Bi1 Sb1 Te3 in P2/m, tantalum interstitial defect, an ordered alloy by r2SCAN+rVV10 (remark: the spin is unsure; a lower state may be missing) => unpaired electrons (charge +5) 0.0, unpaired electrons (charge +2) 1, unpaired electrons (charge +1) 2
CaF2 in Fm-3m, Pb on Ca's site by r²SCAN (remark: the spin is unsure) => unpaired electrons (charge +2) 0.0, unpaired electrons (charge +1) 1, unpaired electrons (charge 0) 0.0, unpaired electrons (charge -2) 0.0, unpaired electrons (charge -3) 1, local moment on the Pb atom (charge +1, in its PAW sphere) 0.38 μB
zinc-blende CdTe in F-43m, C on Cd's site by r2SCAN+rVV10 => unpaired electrons (charge +2) 0.0, unpaired electrons (charge +1) 1, unpaired electrons (charge 0) 0.0, local moment on the C atom (charge +1, in its PAW sphere) 0.14 μB
rutile GeO$_{2}$ in P4$_{2}$/mnm, substitutional scandium impurity at the germanium site by r²SCAN => unpaired electrons (charge 0) 1, unpaired electrons (charge -1) 0.0
rhombohedral LaAlO$_{3}$, substitutional platinum impurity at the lanthanum site by r²SCAN (remark: the spin is unsure) => unpaired electrons (charge +3) 0.0, unpaired electrons (charge +1) 0.0, unpaired electrons (charge 0) 1, unpaired electrons (charge -1) 0.0, unpaired electrons (charge -2) 1, unpaired electrons (charge -3) 0.0
ordered In$_{0.5}$Al$_{0.5}$P in P-4m2, substitutional carbon impurity at the aluminum site by r²SCAN => unpaired electrons (charge +1) 0.0, unpaired electrons (charge 0) 1, unpaired electrons (charge -1) 0.0, local moment on the C atom (charge 0, in its PAW sphere) 0.34 μB